First-principles data

HSE06 gives a Ga vacancy near the interface between HfO2 and GaAs(110) (in GaAs, 3.3 Å off interface 2, lower face (110) of GaAs against HfO2, bonded to 4 As) (remark: one site in one model; a metastable level; the defect moves or rebonds away from this site; includes a wider rearrangement of the stack; not converged with the cell's size; this method missed its lab check; includes rebonding) a vertical trap level above E_V of GaAs, charge state +3 → +2 of 1.01 eV, a relaxation energy after the vertical transition from charge +3 to +2 of 0.58 eV, a vertical trap level above E_V of GaAs, charge state +2 → +3 of -0.37 eV, a relaxation energy after the vertical transition from charge +2 to +3 of 0.80 eV and a mass-weighted distortion ΔQ (+3/+2) of 9.3 amu^½ Å.